| formula | symmetry | system | theory | remark | E_f [eV] |
|---|---|---|---|---|---|
| Ni₂MgO₄ | C2/m | neutral vacant nickel site (site 2 of 3), 28-atom cell, from the pure elements | HSE06 | doubtful: it includes the strain energy of another functional's geometry | 6.13 |
| BaMg2InGa | I4mm | neutral Mg vacancy, 25-atom cell, from the pure elements | r2SCAN | - | 1.56 |
| NbTa₇C₄ | P3m1 | neutral vacant tantalum site (site 7 of 7), 48-atom cell, from the pure elements | PBEsol | - | 5.41 |
| Pt₂RbSe₃ | R3̄m | neutral vacant platinum site (4-fold site), 24-atom cell, from the pure elements | HSE06 | doubtful: it includes the strain energy of another functional's geometry | 2.76 |